DFT results

| compound | symmetry | system | method | result |
|---|---|---|---|---|
| Nb (niobium) | Im-3m | Hf solute substituting for Nb at the screw dislocation with Burgers vector 1/2⟨111⟩, slip vector 1/2⟨111⟩, line sense along ⟨111⟩, one defect per 8.5 Å of dislocation length | GGA-PBEsol | Hf nearest-neighbour distance in bulk 2.88 Å; Löwdin charge of Hf in the bulk -0.03 e |
| gaseous SbMe2(NHtBu)⁺ | - | doublet, cation of: (tert-butylamido)dimethylantimony | ωB97X-D3(BJ) | shortest central atom–ligand distance d(Sb–C) 2.111 Å; longest Sb(center)–C(ligand) distance 2.118 Å; Sb–N interatomic distance 1.991 Å; bond angle ∠(C–Sb–C) 103 °; min ∠C-Sb-N 98 °; maximum C–Sb–N valence angle 105 ° |